tetragonal CuInSiSe₄ (I4̄, #82) by PBEsol -> elastic stiffness constant C13 33.25 GPa, elastic stiffness constant C33 53.44 GPa, elastic stiffness constant C44 30.20 GPa, polycrystalline Poisson's ratio ν (Hill average) 0.280, longitudinal sound velocity vl (polycrystalline) 3.561 km s⁻¹, polycrystalline transverse sound velocity 1.970 km s⁻¹
ZrIrAuZn (I-4m2) by PBEsol -> elastic stiffness constant C13 157.4 GPa, elastic stiffness constant C33 292.7 GPa, elastic stiffness constant C44 66.30 GPa, Drude ħω_p (ab-plane component) 1.749 eV, direction-averaged resistivity scaling figure of merit (ρ0λ) 72.50 10⁻¹⁶ Ω m², polycrystalline Poisson's ratio ν (Hill average) 0.377
rhombohedral Ba₆MgZnSe₈ (R32, #155) by PBEsol -> elastic stiffness constant C13 19.55 GPa, elastic stiffness constant C33 69.23 GPa, elastic stiffness constant C44 16.29 GPa, polycrystalline Poisson's ratio ν (Hill average) 0.272, longitudinal sound velocity vl (polycrystalline) 3.613 km s⁻¹, polycrystalline transverse sound velocity 2.022 km s⁻¹
tetragonal Mn₂Pt₃ (I4/mmm, #139) by r²SCAN (remark: not the ground state) -> elastic stiffness constant C13 162.8 GPa, elastic stiffness constant C33 245.4 GPa, elastic stiffness constant C44 95.58 GPa, largest local spin magnetic moment μ_spin 4.123 μ_B, polycrystalline Poisson's ratio ν (Hill average) 0.327, longitudinal sound velocity vl (polycrystalline) 4.354 km s⁻¹
rhombohedral Ti₂FeB₆ (R3̄m, #166) by HSE06 -> elastic stiffness constant C13 93.93 GPa, elastic stiffness constant C33 443.1 GPa, elastic stiffness constant C44 201.1 GPa, largest local spin magnetic moment μ_spin 3.527 μ_B, polycrystalline Poisson's ratio ν (Hill average) 0.153, longitudinal sound velocity vl (polycrystalline) 10.81 km s⁻¹
tetragonal MgSc₂Se₄ (I4̄2m, #121) by GAM -> elastic stiffness constant C13 18.24 GPa, elastic stiffness constant C33 32.10 GPa, elastic stiffness constant C44 12.32 GPa, polycrystalline Poisson's ratio ν (Hill average) 0.315
tetragonal TaIrPtNi (I4̄m2, #119) by PBEsol -> elastic stiffness constant C13 230.9 GPa, elastic stiffness constant C33 442.8 GPa, elastic stiffness constant C44 156.8 GPa, isotropically averaged Drude plasma energy 4.694 eV, Drude ħω_p (ab-plane component) 4.245 eV, ωp ∥ c 5.484 eV
tetragonal Hf₂MoRu (P4/mmm, #123) by PBEsol -> elastic stiffness constant C13 124.5 GPa, elastic stiffness constant C33 316.7 GPa, elastic stiffness constant C44 80.93 GPa, isotropically averaged Drude plasma energy 6.550 eV, Drude ħω_p (ab-plane component) 6.711 eV, ωp ∥ c 6.214 eV
FeIr2Rh (I-4m2) by HSE06 -> elastic stiffness constant C13 209.2 GPa, elastic stiffness constant C33 495.3 GPa, elastic stiffness constant C44 198.9 GPa, largest local spin magnetic moment μ_spin 3.613 μ_B, polycrystalline Poisson's ratio ν (Hill average) 0.276, longitudinal sound velocity vl (polycrystalline) 5.512 km s⁻¹
tetragonal Cd₄MgS₅ (I4̄m2, #119) by PBEsol -> elastic stiffness constant C13 53.89 GPa, elastic stiffness constant C33 71.75 GPa, elastic stiffness constant C44 26.35 GPa, polycrystalline Poisson's ratio ν (Hill average) 0.367, longitudinal sound velocity vl (polycrystalline) 4.399 km s⁻¹, polycrystalline transverse sound velocity 2.017 km s⁻¹
tetragonal Sr₂Ag₂NiO₂Se₂ (I4/mmm, #139) by PBEsol -> elastic stiffness constant C13 52.35 GPa, elastic stiffness constant C33 76.58 GPa, elastic stiffness constant C44 38.50 GPa, largest local spin magnetic moment μ_spin 0.591 μ_B, polycrystalline Poisson's ratio ν (Hill average) 0.304, longitudinal sound velocity vl (polycrystalline) 4.202 km s⁻¹
trigonal K₂TeO₃ (P321, #150) by PBEsol -> elastic stiffness constant C13 10.28 GPa, elastic stiffness constant C33 41.17 GPa, elastic stiffness constant C44 8.11 GPa, polycrystalline Poisson's ratio ν (Hill average) 0.300, longitudinal sound velocity vl (polycrystalline) 3.397 km s⁻¹, polycrystalline transverse sound velocity 1.817 km s⁻¹
rhombohedral SrLa₂TiO₆ (R3̄, #148) by PBEsol -> elastic stiffness constant C13 41.16 GPa, elastic stiffness constant C33 169.5 GPa, elastic stiffness constant C44 35.24 GPa, polycrystalline Poisson's ratio ν (Hill average) 0.301, longitudinal sound velocity vl (polycrystalline) 5.358 km s⁻¹, polycrystalline transverse sound velocity 2.858 km s⁻¹
Mg2SnSe4 (I-42m) by HSE06 -> elastic stiffness constant C13 23.59 GPa, elastic stiffness constant C33 36.62 GPa, elastic stiffness constant C44 20.63 GPa, polycrystalline Poisson's ratio ν (Hill average) 0.291, longitudinal sound velocity vl (polycrystalline) 3.284 km s⁻¹, polycrystalline transverse sound velocity 1.783 km s⁻¹
GaAl2P2Sb (I-4m2) by PBEsol+D3 -> elastic stiffness constant C13 58.07 GPa, elastic stiffness constant C33 112.7 GPa, elastic stiffness constant C44 48.70 GPa, polycrystalline Poisson's ratio ν (Hill average) 0.281, Vickers hardness predicted by an empirical model 5.877 GPa, longitudinal sound velocity vl (polycrystalline) 5.853 km s⁻¹
rhombohedral AgSnP (R3m, #160) by SOGGA -> elastic stiffness constant C13 29.54 GPa, elastic stiffness constant C33 219.3 GPa, elastic stiffness constant C44 3.49 GPa, polycrystalline Poisson's ratio ν (Hill average) 0.356
Pd5Ni (P4/mmm) by BEEF-vdW -> elastic stiffness constant C13 129.6 GPa, elastic stiffness constant C33 183.5 GPa, elastic stiffness constant C44 79.61 GPa, largest local spin magnetic moment μ_spin 0.935 μ_B, polycrystalline Poisson's ratio ν (Hill average) 0.336, longitudinal sound velocity vl (polycrystalline) 4.498 km s⁻¹
tetragonal TaVMoRu (P4mm, #99) by PBEsol -> elastic stiffness constant C13 159.2 GPa, elastic stiffness constant C33 460.6 GPa, elastic stiffness constant C44 87.78 GPa, polycrystalline Poisson's ratio ν (Hill average) 0.316, longitudinal sound velocity vl (polycrystalline) 5.771 km s⁻¹, polycrystalline transverse sound velocity 2.996 km s⁻¹
Ta2GaC (R3m) by PBEsol -> elastic stiffness constant C13 148.3 GPa, elastic stiffness constant C33 337.2 GPa, elastic stiffness constant C44 148.4 GPa, polycrystalline Poisson's ratio ν (Hill average) 0.250, longitudinal sound velocity vl (polycrystalline) 5.374 km s⁻¹, polycrystalline transverse sound velocity 3.102 km s⁻¹
MgAg2TiSe4 (I-4) by r²SCAN -> elastic stiffness constant C13 46.41 GPa, elastic stiffness constant C33 59.46 GPa, elastic stiffness constant C44 13.04 GPa, polycrystalline Poisson's ratio ν (Hill average) 0.402, longitudinal sound velocity vl (polycrystalline) 3.708 km s⁻¹, polycrystalline transverse sound velocity 1.503 km s⁻¹
tetragonal Ta₂WV (P4/mmm, #123) by PBEsol -> elastic stiffness constant C13 171.9 GPa, elastic stiffness constant C33 336.9 GPa, elastic stiffness constant C44 52.55 GPa, isotropically averaged Drude plasma energy 7.756 eV, Drude ħω_p (ab-plane component) 7.730 eV, ωp ∥ c 7.807 eV
LaAuSb (P3m1) by HSE06 -> elastic stiffness constant C13 43.10 GPa, elastic stiffness constant C33 85.40 GPa, elastic stiffness constant C44 46.10 GPa, polycrystalline Poisson's ratio ν (Hill average) 0.257, longitudinal sound velocity vl (polycrystalline) 3.740 km s⁻¹, polycrystalline transverse sound velocity 2.138 km s⁻¹
rhombohedral KN₃ (R3̄m, #166) by PBEsol -> elastic stiffness constant C13 16.30 GPa, elastic stiffness constant C33 50.77 GPa, elastic stiffness constant C44 2.91 GPa, polycrystalline Poisson's ratio ν (Hill average) 0.380, longitudinal sound velocity vl (polycrystalline) 3.829 km s⁻¹, polycrystalline transverse sound velocity 1.686 km s⁻¹
rhombohedral ZrTaC (R3m, #160) by HSE06 -> elastic stiffness constant C13 106.0 GPa, elastic stiffness constant C33 328.8 GPa, elastic stiffness constant C44 18.00 GPa, polycrystalline Poisson's ratio ν (Hill average) 0.384, longitudinal sound velocity vl (polycrystalline) 4.925 km s⁻¹, polycrystalline transverse sound velocity 2.141 km s⁻¹